Computed values

compound & symmetry & system & theory & remark & result \\
\hline
monoclinic C$_3$H$_6$NSb & C2/c & - & r2SCAN+D3(BJ) & without LO-TO splitting & highest Γ-point phonon frequency 3178 cm⁻¹ \\
orthorhombic Ga$_5$AlP$_2$As$_4$ & Pmm2 & [010], [001] shear strain component = +1.8% & DFT-PBEsol & - & conduction-band effective mass 0.07 m_e \\
rhombohedral RaSrSTe & R3m & fixed BaSrSTe cell & DFT-HSE06 & - & calculated band-gap energy 2.40 eV \\
chalcopyrite AgAlS2 & I-42d & +2% biaxial strain in the (100) plane & BEEF-vdW & - & E$_{strain}$ 3.320 meV/atom; average in-plane stress (tensile positive) 1.236 GPa \\
monoclinic ordered Cd$_{0.2}$Mg$_{0.8}$Se$_{0.6}$Te$_{0.4}$ & Cm & - & DFT-PBEsol & - & Hill shear modulus 13.70 GPa; E$_{VRH}$ 37.17 GPa; ν$_{VRH}$ 0.356; isotropic aggregate V$_P$ 3.912 km/s; transverse acoustic velocity v$_T$ in polycrystalline form 1.848 km/s \\
monoclinic Ba$_3$Ag$_2$Bi$_4$ & C2/m & - & PET-MAD-S 1.6 (machine-learned potential) & - & formation energy from the elements -0.76 eV per atom \\
rhombohedral V$_4$Nb$_3$ & R-3m & - & MACE-MPA-0 (machine-learned potential) & doubtful: it relaxed to a cell whose proportions differ from the given one's by over 8% & formation energy from the elements 0.06 eV per atom \\
hexagonal HfZr$_5$N$_6$ & P-62m & - & SevenNet-0 (machine-learned potential) & - & c$_{44}$ 54.97 GPa; ν$_{VRH}$ 0.347; isotropic aggregate V$_P$ 6.170 km/s; transverse acoustic velocity v$_T$ in polycrystalline form 2.988 km/s; elastic Debye temperature θ$_D$ 421.2 K \\
Cs2LiYI6 & Fm-3m & -1% uniaxial strain along [110] & DFT-r2SCAN & doubtful & directional harmonic mean hole mass ⟨1/m$_h$*⟩⁻¹ 0.921 m_e \\
monoclinic SnPt$_2$Se$_6$ & C2/m & - & rev-vdW-DF2 & doubtful: the gap is so narrow that the bands may be inverted & conduction-band effective mass 0.38 m_e \\
AlTaN2O & P4mm & at 10 GPa & DFT-HSE06 & - & K$_0$ 124 GPa \\
monoclinic Rh$_2$BiAsS$_2$ & P2$_1$ & - & PET-OMat-S (machine-learned potential) & - & mean atomic volume 18.4 A^3/atom \\
trigonal Ca$_2$TeF$_2$ & P-3m1 & - & DFT-HSE06 & - & calculated band-gap energy 2.42 eV \\
Nb3Cr5C4 & P4mm & no spin & DFT (LDA) & - & electronic density of states near the Fermi level (within about 0.4 eV) 0.714 states/eV per atom \\
scheelite gadolinium niobate & - & +1.2% biaxial strain parallel to (001) & DFT-r2SCAN & - & net magnetization 1.17 μ_B/atom \\
orthorhombic GeSc$_2$S$_2$Te$_2$ & Imm2 & +0.75% [010] uniaxial strain & r2SCAN+rVV10 & - & mean atomic volume 24.9 A^3/atom \\